Simulation summary

With PBEsol, we obtain for the (010) surface of FeNb2O6 (C2/m) (5.6 Å film) a largest single-site spin moment (m_max) of 3.394 μB. Calculations on a NbTi2C(1 1 0) slab (C2/m) (slab thickness = 10.3 Å) with rev-vdW-DF2 yield a work function φ of 3.60 eV. With PBEsol, we obtain for the (001) surface of MgRuO4 (P2/c) (10.1 Å film) a work function φ of 5.70 eV. Calculations on Pd_Ge in Fe13Ge3 (Pm-3m) (1 of 6 replaced) with r2SCAN yield a lattice parameter a of 5.794 Å, a ⟨d_NN⟩ (dopant site, 8-fold coordination) of 2.546 Å and a change in cell volume per atom of 1.441 %. With r2SCAN+rVV10+SOC, we obtain for B_i^{×} in SnAu2Mg (P4/mmm) (supercell size: 32 atoms, reference: pure elements) (remark: doubtful: it includes the strain energy of another functional's geometry) an E_form of 2.05 eV. With HSEsol, we obtain for Ni2AgIn2 (P3m1) a calculated bandgap of 0.00 eV. Calculations on a CuBaAs(1 1 0) slab (I41md) (slab thickness = 4.7 Å) with HSE06 yield an electron affinity χ of 2.46 eV. With PBEsol+D3(BJ), we obtain for an Al5AsSb4(1 0 0) slab (Imm2) (slab thickness = 8.6 Å) an electron affinity χ of 4.04 eV. Calculations on BaPdIn (P-62m) with SevenNet-0 (machine-learned potential) yield an elastic constant C44 of 17.57 GPa, a polycrystalline Poisson's ratio ν (Hill average) of 0.408, a longitudinal sound speed in the polycrystalline material of 2.614 km/s, an aggregate shear-wave velocity V_S of 1.030 km/s and a Debye temperature Θ_D from the average sound velocity of 114.5 K. With HSE06, we obtain for Ga_Al (next to 6 Al, 1 Pt and 7 Rh) in Al6PtRh5 (C2/m) (1 of 18 replaced) a density of states within about 0.4 eV of the Fermi energy of 0.234 states/eV per atom. Calculations on a GaPdZr2(1 1 0) slab (P4/mmm) (slab thickness = 6.4 Å) with r2SCAN+SOC yield a density of states within about 0.2 eV of the Fermi energy of 0.823 states/eV per atom. Calculations on a HfSc2Mg(10-10) slab (R-3m) (slab thickness = 5.5 Å) with r2SCAN+SOC yield a work function φ of 3.51 eV. With r2SCAN, we obtain for the (110) surface of Y5CuTe4 (I4/m) (20.1 Å film) a surface energy σ of 0.57 J/m^2. With r2SCAN, we obtain for a Ca3SrGe2(1 1 0) slab (Pmc21) (slab thickness = 4.3 Å) a mean nearest-neighbour distance of 3.019 Å, a geometric slab thickness excluding atomic radii of 3.053 Å and a shortest interatomic contact of 2.994 Å. Calculations on KHS (potassium hydrogen sulfide) (Pmc21) with G0W0+BSE yield a median photon energy of the optical transitions of 8.793 eV. Calculations on a GaZn2Hf2(1 1 0) slab (Cmmm) (slab thickness = 8.0 Å) with HSE06 (remark: doubtful: it includes the strain energy of another functional's geometry) yield a surface energy σ of 2.07 J/m^2. With r2SCAN, we obtain for the (100) surface of CaPt3Si (I4mm) (8.0 Å film) a surface energy σ of 1.47 J/m^2. With PBEsol, we obtain for a Zn4AgAu2(10-11) slab (R-3m) (slab thickness = 3.7 Å) a work function φ of 3.98 eV. Calculations on a face-centered cubic platinum(3 1 1) slab (slab thickness = 5.9 Å) with BEEF-vdW yield a calculated bandgap of 0.00 eV. Experiment gives bulk Pt (Fm-3m) a band gap of 0 eV (a metal, no gap). With r2SCAN+D3(BJ), we obtain for an isolated sheet of ZrS2 (zirconium disulfide) (R-3m) (N = 2 layers) an electron affinity χ of 5.37 eV. Calculations on V_Se^{×} (next to 2 Cd and 2 Zn) in Zn2CdMg2Se5 (I-4m2) (supercell size: 30 atoms, reference: pure elements) with MACE-MPA-0 (machine-learned potential) yield an E_form of 2.83 eV. Calculations on the (110) surface of In6HgTe4 (P-1) (8.1 Å film) with r2SCAN+SOC yield an electron affinity χ of 4.00 eV. Calculations on InTlSrBaI6 (R3) with SevenNet-l3i5 (machine-learned potential) yield an elastic constant C44 of 3.50 GPa, a maximum zone-centre phonon frequency ω_max of the modelled cell of 102.4 cm-1, a ΔE_mix vs. R3 BaSrTl2I6 and R3 BaSrIn2I6 of -0.140 meV/atom, a polycrystalline Poisson's ratio ν (Hill average) of 0.409, a longitudinal sound speed in the polycrystalline material of 1.827 km/s and an aggregate shear-wave velocity V_S of 0.717 km/s. Calculations on Br_Se (next to 4 Mg) in Zn4Mg3S5Se2 (R3m) (1 of 6 replaced) with HSE06 yield a calculated energy separation between the highest filled and lowest empty states of 0.000 eV.